## Ca3Mn2O8 [R-3m, rhombohedral]
PBEsol results
formation enthalpy: -2.34 eV atom⁻¹

## PtSiTi [F-43m, cubic]
PBEsol results
formation enthalpy: -0.62 eV atom⁻¹